Computed values

Formula, Symmetry, Case, Functional, Minimum optical phonon frequency ω_min at the Γ point (imaginary modes negative) [cm⁻¹]
NiPd, "R-3m, rhombohedral", same cell size and shape as NiCu, DFT-r2SCAN, 89.88